Computed values

Task: estimate the vdW-DF-cx result for orthorhombic Ni$_{5}$AuPd$_{2}$ (#65).
Answer: density of states within about 0.4 eV of the Fermi level 1.511 states/eV per atom, spin polarisation near the Fermi level -62.97 % and largest spin moment on one atom 0.755 μB

Q: What does SOGGA give for In2Sc3P4N (Cm)?
A: The density of states within about 0.4 eV of the Fermi level is 0.219 states/eV per atom.

Task: estimate the hybrid DFT (HSE06) result for tetragonal Ta$_{5}$NbN$_{6}$ (#139).
Answer: density of states within about 0.4 eV of the Fermi level 0.419 states/eV per atom

Q: What does DFT (LDA) give for monoclinic Hf$_{2}$TaNbSiGe (#15)?
A: The density of states within about 0.4 eV of the Fermi level is 0.502 states/eV per atom.

Q: What does rev-vdW-DF2 give for BaGaSi (P-6m2)?
A: The density of states within about 0.4 eV of the Fermi level is 0.447 states/eV per atom and the energy of mixing from BaSi2 and BaGa2 in the P-3m1 structure is -52.74 meV/atom.

Q: What does DFT (r2SCAN) give for tetragonal Zr$_{2}$Pd$_{3}$Ag (#99)?
A: The density of states within about 0.4 eV of the Fermi level is 0.397 states/eV per atom and the highest zone-centre vibration of the computed cell is 201.7 cm⁻¹.

Task: estimate the hybrid DFT (HSE06) result for orthorhombic Zr$_{4}$ZnAg$_{3}$In$_{4}$ (#44).
Answer: density of states within about 0.4 eV of the Fermi level 0.514 states/eV per atom and energy of mixing from ZrAgIn and ZrZnIn in the P63/mmc structure 1.013 meV/atom

Q: What does SCAN+rVV10 give for tetragonal Ru$_{2}$Rh$_{4}$In$_{5}$Ga (#107)?
A: The density of states within about 0.4 eV of the Fermi level is 0.376 states/eV per atom.

Q: What does DFT (r2SCAN) give for monoclinic IrRu (#12)?
A: The density of states within about 0.4 eV of the Fermi level is 0.924 states/eV per atom, the highest zone-centre vibration of the computed cell is 235.9 cm⁻¹ and the energy of mixing from Ru and Ir in the P63/mmc structure is -84.60 meV/atom.

Q: What does DFT (r2SCAN) give for tetragonal Nb$_{8}$AlGaGe$_{2}$ (#89)?
A: The density of states within about 0.4 eV of the Fermi level is 0.675 states/eV per atom and the highest zone-centre vibration of the computed cell is 394.2 cm⁻¹.

Q: What does AM05 give for monoclinic WPt$_{5}$ (#10)?
A: The density of states within about 0.4 eV of the Fermi level is 0.908 states/eV per atom.

Task: estimate the HSE06+D3(BJ) result for Pt3Te2Se4 (Cm).
Answer: density of states within about 0.4 eV of the Fermi level 0.216 states/eV per atom

Q: What does rVV10 give for monoclinic Sn$_{3}$TaSe$_{6}$Te$_{2}$ (#10)?
A: The density of states within about 0.4 eV of the Fermi level is 0.344 states/eV per atom, the shear modulus (Hill average) is 15.85 GPa, the Young's modulus (Hill average) is 40.87 GPa and the Poisson's ratio (Hill average) is 0.289.

Task: estimate the DFT (r2SCAN) result for hexagonal HfZr$_{2}$O$_{3}$ (#190).
Answer: density of states within about 0.4 eV of the Fermi level 0.041 states/eV per atom, highest zone-centre vibration of the computed cell 551.2 cm⁻¹ and energy of mixing from ZrO and HfO in the P-62m structure 8.239 meV/atom

Task: estimate the optB88-vdW result for Ta$_{3}$AlC$_{2}$ MAX phase (+1.5% uniaxial strain along [0001], other dimensions held).
Answer: density of states within about 0.4 eV of the Fermi level 0.193 states/eV per atom

Task: estimate the vdW-DF3-opt1 result for triclinic Ca$_{4}$Cd (#2).
Answer: density of states within about 0.4 eV of the Fermi level 1.028 states/eV per atom

Q: What does BEEF-vdW give for monoclinic Hf$_{2}$AlC (#12)?
A: The density of states within about 0.4 eV of the Fermi level is 0.321 states/eV per atom.

Task: estimate the HISS result for cubic Mn$_{3}$Co (#221) (remark: doubtful).
Answer: density of states within about 0.4 eV of the Fermi level 0.580 states/eV per atom

Task: estimate the DFT (LDA) result for trigonal GaB$_{2}$N$_{2}$P (#156) (on the lattice of AlB2N2P) (remark: doubtful).
Answer: density of states within about 0.4 eV of the Fermi level 0.111 states/eV per atom

Q: What does PBEsol+SOC give for hexagonal ZrNbTiN$_{3}$ (#182)?
A: The density of states within about 0.4 eV of the Fermi level is 0.549 states/eV per atom.

Q: What does optB88-vdW give for tetragonal SrCaRu$_{2}$Ge$_{2}$ (#99)?
A: The density of states within about 0.4 eV of the Fermi level is 0.446 states/eV per atom.

Task: estimate the DFT (PBEsol) result for tetragonal La$_{3}$Zn$_{2}$ (#139).
Answer: density of states within about 0.4 eV of the Fermi level 1.023 states/eV per atom

Task: estimate the DFT (r2SCAN) result for orthorhombic HfNb$_{2}$Rh$_{6}$Zn$_{3}$ (#71).
Answer: density of states within about 0.4 eV of the Fermi level 0.568 states/eV per atom and highest zone-centre vibration of the computed cell 228.8 cm⁻¹

Q: What does DFT (r2SCAN) give for WMo2Mn (Imm2)?
A: The density of states within about 0.4 eV of the Fermi level is 0.944 states/eV per atom and the highest zone-centre vibration of the computed cell is 262.4 cm⁻¹.